Computed values

bare TiN(100) versus amorphous SiO2 with 4.1 OH per nm², initial uptake of Mo(C6H6)2 after the inhibitor acetylacetone (enol) (100 Pa; a full layer wherever it stays), precursor at 10 Pa / transition-state theory on optB88-vdW//r2SCAN+rVV10 (no better than guessing on published processes) (remark: r2SCAN+rVV10 missed its lab check on sticking probabilities; first steps on ideal surfaces, not a film's selectivity; one patch of a glass that a learned potential made; the limits are for a further step that takes 1 s or no time; the slab has a lower form; this approach missed its lab check on selectivity; uptake on SiO2 may be too low; uptake on TiN(100) is rough) / lower limit of log10 of the uptake rate on TiN(100) over that on SiO2 (150 °C): -42.7 / lower limit of log10 of the uptake rate on TiN(100) over that on SiO2 (250 °C): -34.8 / lower limit of log10 of the uptake rate on TiN(100) over that on SiO2 (350 °C): -29.2 / upper limit of log10 of the uptake rate on TiN(100) over that on SiO2 (150 °C): -39.3 / upper limit of log10 of the uptake rate on TiN(100) over that on SiO2 (250 °C): -29.1 / upper limit of log10 of the uptake rate on TiN(100) over that on SiO2 (350 °C): -22.1